Computed values

Task: estimate the PBEsol result for Ag3MnF7 in Cm, #8.
Answer: E_f -1.57 eV atom⁻¹

Q: What does PBEsol give for the (100) surface of InGa2P3 in C2 (11.8 Å film)?
A: The surface energy σ is 0.79 J m-2.